Computed values

Within a study of an altermagnet's splitting in HSE06 (with r2SCAN+U's k-mesh correction), RbMnF5 (space group C2/c) (remark: from a coarse k-mesh) is found to have a mean AM spin splitting at the HSE06 level of 0.017 eV.

F6 Fe1 Mn1 (space group C2/c) was studied in a study of an altermagnet's splitting in HSE06 (with r2SCAN+U's k-mesh correction) (remark: from a coarse k-mesh), where its mean AM spin splitting at the HSE06 level equals 0.110 eV.

Within a test of r2SCAN's magnetic order (no splitting calculated), TcP2O7 (space group C2/c) is found to have a mean AM spin splitting at the HSE06 level of 0.000 eV.

Within a study of an altermagnet's splitting in HSE06 (with r2SCAN's k-mesh correction), La2AgRuO6 (space group P21/c) (remark: from a coarse k-mesh) is found to have a mean AM spin splitting at the HSE06 level of 0.033 eV.